Computed values

HSE run on Li₃BrICl (Cc) (remark: doubtful: it includes the strain energy of another functional's geometry) finished: formation energy referenced to the Imm2 phases of Li₃BrI₂ and Li₃BrCl₂ = 7.094 meV/atom